* Si0.5Ge0.5(100) surface with OH bound to the Si atom and H to the Ge atom of each dimer, on alternating sides of the row, Cl atom (in Cl3Ti; bonded to Ti; accepting an H bond from O; one of 3 alike) of the adsorbed product of the step O-H* + TiCl4 → O-TiCl3* + HCl, surface concentration Γ = 0.82 nm⁻²: r2SCAN+rVV10 (remark: one random arrangement of the alloy; the product may have lower forms) interatomic distance between bonded Cl and Ti atoms 2.21 Å, H-bond distance as acceptor, measured to the H on the donor O 2.51 Å, height along the surface normal, measured from the adsorbate-free slab's topmost heavy atom 1.7 Å